DFT results

Calculations on a Ga atom (neighbours O at 1.81, 1.82, 1.84 and 1.92 Å; nearest metal Ga at 2.91 Å; 2.51 Å from the defect) at interstitial H (charge +1; as a hydroxyl; nearest metals Ga at 2.5 Å, In at 2.6 Å, Ga at 2.7 Å, Ga at 2.8 Å and In at 3.2 Å) in amorphous In-Ga oxide (In:Ga = 1:2) with HSE06 ΔSCF on r²SCAN geometries (remark: not checked against measurements; a learned potential made the glass; without the cell's charged background, about 0.2 eV higher per unit of positive charge) yield a Ga 2p core-level binding energy shift relative to the Ga average in the defect-free film of 0.39 eV.